Calculated properties

Sr5Cu2N4 (strontium copper nitride) (space group No. 130) by r2SCAN => magnetic moment 0.00 Bohr magnetons per atom
MnFeSi (manganese iron silicide) (space group No. 156) by r2SCAN (remark: the magnetic order is undecided) => magnetic moment 0.33 Bohr magnetons per atom
Hf11N12 (hafnium nitride) (space group No. 2) by PBEsol => magnetic moment 0.00 Bohr magnetons per atom
intermetallic HfIrSn (space group No. 189) by r2SCAN => magnetic moment 0.00 Bohr magnetons per atom
HgMoO4 (mercury molybdenum oxide) (space group No. 15) by r2SCAN => magnetic moment 0.00 Bohr magnetons per atom
Tl2Au2P2Se6 (space group C2/m) by r2SCAN => magnetic moment 0.00 Bohr magnetons per atom
Ca2WO5 (space group Pnma) by r²SCAN+rVV10 => magnetic moment 0.00 Bohr magnetons per atom
phenacite-type Ge3N4 by HSE06 => magnetic moment 0.00 Bohr magnetons per atom
Cu5Ge2S7 (space group No. 5) by HSE06 => magnetic moment 0.00 Bohr magnetons per atom
layered perovskite Nb2Sr2O7 (space group No. 36) by r2SCAN => magnetic moment 0.00 Bohr magnetons per atom
SrCu4F12 (strontium copper fluoride) (space group No. 12) by r²SCAN+U => magnetic moment 0.00 Bohr magnetons per atom
CdBe4Te5 (cadmium beryllium telluride) (space group No. 82) by HSE06+D3 => magnetic moment 0.00 Bohr magnetons per atom